DFT results

Task: estimate the r2SCAN+rVV10 result for LaMg3Bi3 (space group #148).
Answer: mean Bader basin volume (La) 25.0 Å³, mean Bader basin volume (Mg) 8.4 Å³ and mean Bader basin volume (Bi) 58.2 Å³

Task: estimate the r2SCAN+rVV10 result for La5Te7 (space group C2/m).
Answer: mean Bader basin volume (La) 24.1 Å³ and mean Bader basin volume (Te) 45.4 Å³

Q: What does r²SCAN give for La2MgGa3Al4 (space group #115)?
A: The mean Bader basin volume (La) is 24.1 Å³, the mean Bader basin volume (Mg) is 6.9 Å³, the mean Bader basin volume (Ga) is 28.3 Å³ and the mean Bader basin volume (Al) is 17.8 Å³.

Task: estimate the r²SCAN result for Ba2CaCu3F14 (space group #15).
Answer: mean Bader basin volume (Ba) 23.2 Å³, mean Bader basin volume (Ca) 11.3 Å³, mean Bader basin volume (Cu) 7.4 Å³ and mean Bader basin volume (F) 13.1 Å³

Task: estimate the r2SCAN+U result for Ti5O9 (space group P1).
Answer: mean Bader basin volume (Ti) 7.4 Å³ and mean Bader basin volume (O) 12.6 Å³

Q: What does r²SCAN give for Ti3Ta2Nb3 (space group #71)?
A: The mean Bader basin volume (Ti) is 12.5 Å³, the mean Bader basin volume (Ta) is 20.1 Å³ and the mean Bader basin volume (Nb) is 21.6 Å³.

Q: What does r²SCAN give for YMg8Ag4 (space group I4/mmm)?
A: The mean Bader basin volume (Y) is 20.9 Å³, the mean Bader basin volume (Mg) is 10.5 Å³ and the mean Bader basin volume (Ag) is 40.7 Å³.

Q: What does r²SCAN give for SrCrThN4 (space group #11)?
A: The mean Bader basin volume (Sr) is 18.4 Å³, the mean Bader basin volume (Cr) is 7.4 Å³, the mean Bader basin volume (Th) is 18.4 Å³ and the mean Bader basin volume (N) is 16.6 Å³.

Q: What does r²SCAN give for Sc3GaS2 (space group #71)?
A: The mean Bader basin volume (Sc) is 11.2 Å³, the mean Bader basin volume (Ga) is 28.6 Å³ and the mean Bader basin volume (S) is 25.1 Å³.

Q: What does r²SCAN give for Ni3In4 (space group #12)?
A: The mean Bader basin volume (Ni) is 14.5 Å³ and the mean Bader basin volume (In) is 20.4 Å³.

Task: estimate the r²SCAN result for Y2AlSnC (space group P4/mmm).
Answer: mean Bader basin volume (Y) 15.8 Å³, mean Bader basin volume (Al) 12.4 Å³, mean Bader basin volume (Sn) 37.1 Å³ and mean Bader basin volume (C) 20.5 Å³

Q: What does r²SCAN give for NbV2Al2 (space group #12)?
A: The mean Bader basin volume (Nb) is 18.1 Å³, the mean Bader basin volume (V) is 13.6 Å³ and the mean Bader basin volume (Al) is 15.4 Å³.

Task: estimate the r²SCAN result for Pt5InTe (space group #123).
Answer: mean Bader basin volume (Pt) 18.5 Å³, mean Bader basin volume (In) 12.7 Å³ and mean Bader basin volume (Te) 18.9 Å³

Q: What does r²SCAN give for IrPd2Zn4 (space group #139)?
A: The mean Bader basin volume (Ir) is 20.2 Å³, the mean Bader basin volume (Pd) is 17.6 Å³ and the mean Bader basin volume (Zn) is 12.7 Å³.

Task: estimate the r2SCAN+rVV10 result for C7H9Cl2GaN (space group #12).
Answer: mean Bader basin volume (N) 13.6 Å³, mean Bader basin volume (H) 6.8 Å³, mean Bader basin volume (Ga) 14.9 Å³, mean Bader basin volume (C) 10.3 Å³ and mean Bader basin volume (Cl) 34.4 Å³

Task: estimate the r²SCAN result for Sr3Ni4Cu4 (space group #217).
Answer: mean Bader basin volume (Sr) 19.0 Å³, mean Bader basin volume (Ni) 15.6 Å³ and mean Bader basin volume (Cu) 20.5 Å³

Task: estimate the r2SCAN+rVV10 result for Ba2Au3Bi5 (space group #72).
Answer: mean Bader basin volume (Ba) 29.6 Å³, mean Bader basin volume (Au) 28.6 Å³ and mean Bader basin volume (Bi) 32.5 Å³

Q: What does r2SCAN+rVV10 give for C5H4O4 (space group #63)?
A: The mean Bader basin volume (C) is 7.6 Å³, the mean Bader basin volume (H) is 5.8 Å³ and the mean Bader basin volume (O) is 16.2 Å³.

Task: estimate the r²SCAN result for CdZnS2 (space group R3m).
Answer: mean Bader basin volume (Cd) 19.8 Å³, mean Bader basin volume (Zn) 13.9 Å³ and mean Bader basin volume (S) 27.9 Å³

Task: estimate the r²SCAN result for Ti4Co5In (space group #123).
Answer: mean Bader basin volume (Ti) 9.8 Å³, mean Bader basin volume (Co) 16.1 Å³ and mean Bader basin volume (In) 17.2 Å³

Q: What does r2SCAN+rVV10 give for NaGaCl4 (space group P212121)?
A: The mean Bader basin volume (Na) is 9.9 Å³, the mean Bader basin volume (Ga) is 10.5 Å³ and the mean Bader basin volume (Cl) is 31.8 Å³.

Q: What does r2SCAN+rVV10 give for C24H16HgMn2N4S6Sb2 (space group P-1)?
A: The mean Bader basin volume (S) is 30.7 Å³.

Q: What does r²SCAN give for BaCu2Sb2 (space group #12)?
A: The mean Bader basin volume (Ba) is 26.7 Å³, the mean Bader basin volume (Cu) is 16.1 Å³ and the mean Bader basin volume (Sb) is 30.7 Å³.

Task: estimate the r²SCAN result for Co2AlSi2 (space group P-3m1).
Answer: mean Bader basin volume (Co) 14.7 Å³, mean Bader basin volume (Al) 4.7 Å³ and mean Bader basin volume (Si) 13.1 Å³

Task: estimate the r2SCAN+rVV10 result for Na2MnGeSe4 (space group #82).
Answer: mean Bader basin volume (Na) 10.8 Å³, mean Bader basin volume (Mn) 15.4 Å³, mean Bader basin volume (Ge) 15.4 Å³ and mean Bader basin volume (Se) 39.4 Å³

Q: What does r²SCAN give for ordered Hf0.5Ti0.5PdSn (space group #6)?
A: The mean Bader basin volume (Hf) is 15.2 Å³, the mean Bader basin volume (Ti) is 11.9 Å³, the mean Bader basin volume (Pd) is 23.2 Å³ and the mean Bader basin volume (Sn) is 24.3 Å³.

Q: What does r²SCAN give for Sr3CuGe3 (space group C2/m)?
A: The mean Bader basin volume (Sr) is 20.7 Å³, the mean Bader basin volume (Cu) is 21.9 Å³ and the mean Bader basin volume (Ge) is 33.5 Å³.

Q: What does r2SCAN+rVV10 give for C22H13F (space group #4)?
A: The mean Bader basin volume (C) is 10.6 Å³, the mean Bader basin volume (H) is 6.3 Å³ and the mean Bader basin volume (F) is 14.8 Å³.

Q: What does r²SCAN give for SrCu2In5 (space group #71)?
A: The mean Bader basin volume (Sr) is 21.4 Å³, the mean Bader basin volume (Cu) is 18.4 Å³ and the mean Bader basin volume (In) is 25.0 Å³.

Q: What does r²SCAN give for beta-Sr2GeN2?
A: The mean Bader basin volume (Sr) is 18.1 Å³, the mean Bader basin volume (Ge) is 20.7 Å³ and the mean Bader basin volume (N) is 18.6 Å³.

Task: estimate the r²SCAN result for Fe7RhN2 (space group Fm-3m).
Answer: mean Bader basin volume (Fe) 10.9 Å³, mean Bader basin volume (Rh) 17.8 Å³ and mean Bader basin volume (N) 8.4 Å³

Q: What does r2SCAN+rVV10 give for RbLaHgTe3 (space group #63)?
A: The mean Bader basin volume (Rb) is 29.4 Å³, the mean Bader basin volume (La) is 23.3 Å³, the mean Bader basin volume (Hg) is 27.5 Å³ and the mean Bader basin volume (Te) is 47.2 Å³.